DFT results

uncovered (111) face of rhodium, N atom (in C4H12N2Si; bonded to 2 C and Si) of reacted SiH2(NMe2)2 (split into C4H12N2Si (on Rh) and 2 × H (on Rh)), adsorbate coverage of 1.01 per nm²; PBEsol ΔSCF on r2SCAN+rVV10 geometries (remark: its lab check passed, but had no case like this; other products may be lower); Fermi-referenced N 1s XPS binding energy calibrated to a single measured peak 398.47 eV
amorphous Al2O3 with 7.2 OH per nm², carrying the product of Mo(cht)(CO)3 → Mo(cht)(CO)2* + CO, reaction Mo(cht)(CO)2* + H2 → Mo(cht)(CO)2(H2) (which leaves the surface), 1.11 nm² cell, gas at 10 Pa; transition-state theory on optB88-vdW//r2SCAN+rVV10 (remark: not checked against measurements; one patch of a glass that a learned potential made; the slab has a lower form); Arrhenius activation energy of the reaction from the adsorbed state at 250 °C 0.86 eV; common logarithm of the forward reaction rate coefficient (per second, from the adsorbed state) at 250 °C 3.6; log10 of the rate constant of the reverse reaction in s⁻¹ at 250 °C 10.2; Arrhenius activation energy for desorption of the gaseous product at 250 °C 1.04 eV; log10 of the desorption rate constant of the gaseous product in s⁻¹ at 250 °C 8.5; log10 of the reactive sticking probability at 250 °C -10.7
amorphous In-Ga-Zn oxide (In:Ga:Zn = 1:3:6), O atom (bonded to 1 In and 2 Zn at 1.91 to 2.07 Å), defect-free, quenched sample 4; HSE06 on r2SCAN geometries (remark: such values missed their lab check; a learned potential made the glass); nuclear quadrupole coupling constant C_Q of ¹⁷O 4.90 MHz
OH-terminated 4H-SiC(0001) (one OH per surface Si) with 12.2 OH/nm² replaced by F, cell area 0.98 nm²; RPBE//r2SCAN+rVV10 (remark: a rebuilt layer, which a real surface needn't reach; on the hexagonally stacked one of this polytype's two terraces; r2SCAN+rVV10 missed its lab check on level shifts; the starting surface has a lower form); vacuum level shift relative to the unmodified surface, referenced to the electrostatic potential deep in the slab 2.48 eV
aqueous-phase deprotonation step [Cu(C2H3O2)(H2O)] → [Cu(C2H3O2)(OH)]⁻ + H⁺, ligand, in any protonation state: acetate; r2SCAN-D4/SMD//B3LYP-D4 with 12 explicit outer waters (remark: the same calculation in ωB97M-V/SMD missed its lab check; the method's mean absolute error on like measurements is 2.6 log units); ionisation constant pKa at 25 °C 4.9
hydroxylated (101) face of α-cristobalite SiO2 with 4.9 OH nm⁻² present as single silanols, band of the bend of OH bonded to Si (the 2nd highest in wavenumber of 3 such; one mode per cell) at the reacting site after the step O-H* + SiMe2(NMe2)2 → O-SiMe2(NMe2)* + HNMe2, simulation cell of 1.6 nm²; rev-vdW-DF2 (remark: not checked against measurements; the product may have lower forms); integrated IR absorption intensity per cell, polarised along the surface normal 1.5 km/mol
H/InP(110) with 12.2 H atoms nm⁻² adsorbed on the originally clean surface, cell area 1.47 nm²; r2SCAN+rVV10 (remark: a rebuilt layer, which a real surface needn't reach; from a provisional projection); mean pre-modification ICOHP of the unbroken back bonds to In for a lifted surface P atom that binds 3 added H -5.07 eV; post-modification average ICOHP of the intact back-bonds to In from a raised surface P coordinated to 3 added H -3.23 eV
interstitial Cl in a non-crystalline In-Ga-Zn mixed oxide (In:Ga:Zn = 1:4:1 by moles of metal), average over sites, Fermi energy at the conduction band bottom, with respect to ½Cl2; r2SCAN meta-GGA (remark: a learned potential made the glass; not checked against measurements); E_form, charge state -1 -0.92 eV